We ran r2SCAN-D4//ωB97X-D3(BJ) on the gas-phase ligand-exchange reaction TaI₅ + SiH(CH₃)₃ → TaHI₄ + SiI(CH₃)₃ (remark: not checked against measurements) and found that its ΔH‡(298 K) relative to separated reactants on the singlet surface is 49.8 kJ/mol.
When the gas-phase conversion of SiH₂I₂ to SiH₂IOOH via protonolysis by H₂O₂ with release of HI is calculated with r2SCAN-D4//ωB97X-D3(BJ) (remark: the same calculation in ωB97M-V missed its lab check on activation energies; part of the path wasn't followed, so the barrier may be higher), the ΔH‡(298 K) relative to separated reactants on the singlet surface is 36.3 kJ/mol.
When the gas-phase protolysis Nb((CH3)3CN)(N(CH3)2)3 + CH3CH(CH3)OH → Nb(CH3CH(CH3)O)((CH3)3CN)(N(CH3)2)2 + HN(CH3)2 is calculated with PW6B95-D3(BJ)//ωB97X-D3(BJ) (remark: the same calculation in ωB97M-V missed its lab check on activation energies), the ΔH‡(298 K) relative to separated reactants on the singlet surface is -20.6 kJ/mol.
We ran ωB97M-V//ωB97X-D3(BJ) on the gas-phase conversion of MoO₂Br₂ to MoO₂(PH₂)Br via protonolysis by PH₃ with release of HBr (remark: this method missed its lab check on activation energies) and found that its ΔH‡(298 K) relative to separated reactants on the singlet surface is 121.6 kJ/mol.
When the homogeneous gas-phase step Rh(Me-amd)(CO)₂ + CH₃ ⟶ Rh(CH₃NC(CH₂)NCH₃)(CO)₂ + CH₄, with Me-amd = N,N'-dimethylacetamidinate (Me-amd: N,N'-dimethylacetamidinate) is calculated with ωB97M-V//ωB97X-D3(BJ) (remark: this method missed its lab check on activation energies), the ΔH‡(298 K) relative to separated reactants on the doublet surface is 40.1 kJ/mol.
We ran r2SCAN-D4//ωB97X-D3(BJ) on the gas-phase addition Mo((CH3)3CN)2(N(CH3)2)2 + SiH4 → MoH(SiH3NC(CH3)3)((CH3)3CN)(N(CH3)2)2 (remark: not checked against measurements; part of the path wasn't followed, so the barrier may be higher) and found that its ΔH‡(298 K) relative to separated reactants on the singlet surface is 65.9 kJ/mol.
We ran r2SCAN-D4//ωB97X-D3(BJ) on the gas-phase silylation Co(acac)2 + Si2H6 → Co(SiH3)(acac) + SiH3OC(CH3)(CHC(CH3)(O)) (acac: acetylacetonate) (remark: not checked against measurements; the saddle lies below the separated products) and found that its H(TS) − H(separated reactants) at 298 K on the quartet path is 97.6 kJ/mol.
When the gas-phase protolysis PtH2(MeCp)(CH3) + H2 → PtH3(MeCp) + CH4 is calculated with r2SCAN-D4//ωB97X-D3(BJ) (remark: the same calculation in ωB97M-V missed its lab check on activation energies; part of the path wasn't followed, so the barrier may be higher), the ΔH‡(298 K) relative to separated reactants on the singlet surface is 162.1 kJ/mol.
We ran PBE0-D3(BJ)//ωB97X-D3(BJ) on the abstraction reaction Al(CH₃)₃ + NH₂ → Al(CH₂)(CH₃)₂ + NH₃ in the gas phase (remark: the same calculation in ωB97M-V missed its lab check on activation energies; the saddle lies below the separated products) and found that its ΔH‡(298 K) relative to separated reactants on the doublet surface is -47.1 kJ/mol.
When the gas-phase protolysis AlCl3 + PH3 → Al(PH2)Cl2 + HCl is calculated with PW6B95-D3(BJ)//ωB97X-D3(BJ) (remark: the same calculation in ωB97M-V missed its lab check on activation energies; the saddle lies below the separated products), the ΔH‡(298 K) relative to separated reactants on the singlet surface is 82.4 kJ/mol.
When the gas-phase oxidative addition NbHCp2 + CH3OH → NbH2(CH3O)Cp2 is calculated with r2SCAN-D4//ωB97X-D3(BJ) (remark: the same calculation in ωB97M-V missed its lab check on activation energies), the ΔH‡(298 K) relative to separated reactants on the singlet surface is -0.6 kJ/mol.
We ran PW6B95-D3(BJ)//ωB97X-D3(BJ) on the gas-phase protolysis Rh(CH2CHCH2)3 + HBr → Rh(CH2CHCH2)2Br + CH3CHCH2 (remark: the same calculation in ωB97M-V missed its lab check on activation energies) and found that its ΔH‡(298 K) relative to separated reactants on the singlet surface is 20.5 kJ/mol.
When the gas-phase protolysis TaCp(CO)4 + HCl → TaCl(CO)4 + CpH is calculated with PBE0-D3(BJ)//ωB97X-D3(BJ) (remark: the same calculation in ωB97M-V missed its lab check on activation energies), the ΔH‡(298 K) relative to separated reactants on the singlet surface is 144.8 kJ/mol.
We ran PW6B95-D3(BJ)//ωB97X-D3(BJ) on the gas-phase conversion of Sn(CH₃O)(CH₃)₃ to Sn(CH₃O)₂(CH₃)₂ via protonolysis by CH₃OH with release of CH₄ (remark: the same calculation in ωB97M-V missed its lab check on activation energies) and found that its ΔH‡(298 K) relative to separated reactants on the singlet surface is 110.2 kJ/mol.
When BBr₃ + SiH₂Cl₂ → BBr₂SiHCl₂ + HBr (silylation, gas phase) is calculated with PW6B95-D3(BJ)//ωB97X-D3(BJ) (remark: not checked against measurements), the ΔH‡(298 K) relative to separated reactants on the singlet surface is 141.8 kJ/mol.
We ran ωB97M-V//ωB97X-D3(BJ) on MoO₂Cl₂ + HBr → MoO(OH)BrCl₂ (addition, gas phase) (remark: not checked against measurements) and found that its ΔH‡(298 K) relative to separated reactants on the singlet surface is 60.2 kJ/mol.